Simulation summary

gaseous CoI, name: cobalt monoiodide
functional: r2SCAN-D4//ωB97X-D3(BJ)
remark: not checked against measurements; a ground state's spin is unsure
adiabatic electron affinity E_ea: 1.69 eV

gaseous SeH, name: selenium monohydride
functional: CCSD(T)//ωB97X-D3(BJ)
adiabatic electron affinity E_ea: 2.13 eV